Simulation summary

We ran G₀W₀@HSE06 on Cu2BeO4 in Fd-3m (start: HSE06) and found that its band gap by G0W0 from HSE06 is 2.50 eV, its least direct gap within one spin by G0W0 from HSE06 is 2.80 eV, its splitting of the conduction edge between the spins by G0W0 from HSE06 is 5.02 eV and its splitting of the valence edge between the spins by G0W0 from HSE06 is 0.00 eV.
When Fe2ScVO6 in R3 (start: HSE06) is calculated with G₀W₀@HSE06, the band gap by G0W0 from HSE06 is 2.23 eV, the least direct gap within one spin by G0W0 from HSE06 is 2.27 eV, the splitting of the conduction edge between the spins by G0W0 from HSE06 is 1.88 eV and the splitting of the valence edge between the spins by G0W0 from HSE06 is 1.70 eV.